Simulation summary

formula  symmetry  system  functional  remark  result
wurtzite GaN  P63mc  In on Ga's site next to Zn on Ga's site, charge -1, atom: In with 4 N at 2.08 to 2.12 Å, part of the defect  DFT-r2SCAN  -  In Bader charge q (ground state) 1.54 e
bare InAs(110)  -  In atom (in C2H6In; bonded to 2 C, and to As of the surface) of the adsorbed product of the step InMe3 → InMe2* + Me*, coverage 0.64 per nm²  r²SCAN on r²SCAN+rVV10 geometries  the product may have lower forms  ground-state QTAIM charge of In 1.06 e; Bader charge of In with the core hole (hole charge included) 1.26 e; screening electrons gained by the adsorbate with the core hole (Bader count, which overstates charge transfer) 0.51
clean (111) facet of bixbyite-structured In2O3  -  surface In atom (bonded to 5 O, and to Cl of the adsorbate; 0.9 Å below the adsorbate-free surface's top heavy atom; one of 2 alike) beside reacted HCl (split into Cl (on In) and H (on O)), coverage = 0.56/nm2  r²SCAN on r²SCAN+rVV10 geometries  other products may be lower  ground-state QTAIM charge of In 1.91 e; Bader charge of In with the core hole (hole charge included) 2.33 e; initial-state ΔBE(In 3d5/2) range across like atoms (max − min) 0.11 eV
diamond-cubic Ge  Fd-3m  In on Ge's site next to a vacancy of Ge, at the measured lattice, charge -1, atom: In with 6 Ge at 2.83 to 2.88 Å, part of the defect  DFT-r2SCAN  the ground state's spin is unsure  In Bader charge q (ground state) 0.55 e